crystal & space group & case & functional & result \\
\hline
CsGaSb4 & Pnma & gap: G0W0, wavelength: 589, thickness: 30 & G₀W₀@r²SCAN & calculated band gap by G0W0 to which the spectrum is moved 1.03 eV; calculated band gap by G0W0 1.03 eV \\
Ni2(AsO4)Cl & I4_1/amd, #141 & - & r²SCAN+U & density 4.50 g/cm³; energy above competing phases 96 meV/atom \\
Ba2CuTe4 & P-4m2, #115 & - & DFT (r2SCAN) & density 6.10 g/cm³; energy above competing phases 24 meV/atom; cohesive energy 3.65 eV/atom; states at Fermi level 0.42 per eV per atom \\
NaIr2B2 & I4/mmm, #139 & - & DFT (r2SCAN) & calculated band gap 0.0 eV \\